DFT results

crystal & symmetry & functional & Y-4d N(E_F) per eV per Y atom & Ni-3d N(E_F) per eV per Ni atom & Ga-4s N(E_F) per eV per Ga atom & Ga-4p N(E_F) per eV per Ga atom \\
\hline
YNiGa2 & Cmmm & r2SCAN meta-GGA & 0.61 & 0.45 & 0.018 & 0.32 \\